First-principles data

FrMo$_{2}$O$_{6}$ (space group #227)
functional: r2SCAN+U
magnetic moment per atom: 0.11 μB/atom

C$_{2}$FeN$_{7}$Sr$_{6}$ (space group #18)
functional: r²SCAN
magnetic moment per atom: 0.00 μB/atom

N$_{4}$Pu$_{3}$Y (space group #65)
functional: r²SCAN
magnetic moment per atom: 1.84 μB/atom

Al$_{3}$C$_{3}$Hf$_{2}$Mn$_{4}$ (space group #15)
functional: r²SCAN
magnetic moment per atom: 0.00 μB/atom

Ba$_{3}$Ce$_{2}$N$_{6}$Np (space group #12)
functional: r²SCAN
magnetic moment per atom: 0.19 μB/atom

NbV2Pt (space group Ama2)
functional: r²SCAN
magnetic moment per atom: 0.00 μB/atom

Ta3V3Sn2 (space group Pmm2)
functional: r²SCAN
magnetic moment per atom: 0.00 μB/atom

Sc6Al2O (space group Fm-3m)
functional: r²SCAN
magnetic moment per atom: 0.00 μB/atom

Fe$_{4}$Ir$_{3}$Rh$_{2}$ (space group #12)
functional: r²SCAN
magnetic moment per atom: 0.00 μB/atom

Pd14AuSn (space group Amm2)
functional: r²SCAN
magnetic moment per atom: 0.19 μB/atom

La4AgN2 (space group Cmcm)
functional: r²SCAN
magnetic moment per atom: 0.13 μB/atom

LiO$_{10}$V$_{4}$ (space group #1)
functional: r2SCAN+U
magnetic moment per atom: 0.00 μB/atom

Ca$_{5}$Sb$_{2}$ (space group #15)
functional: r2SCAN+rVV10
magnetic moment per atom: 0.28 μB/atom

Li2TlReCl8 (space group P-1)
functional: r2SCAN+rVV10
magnetic moment per atom: 0.17 μB/atom

Hf$_{2}$MnPd$_{9}$ (space group #123)
functional: r²SCAN
magnetic moment per atom: 0.37 μB/atom

EuIn (space group #123)
functional: r²SCAN
magnetic moment per atom: 0.00 μB/atom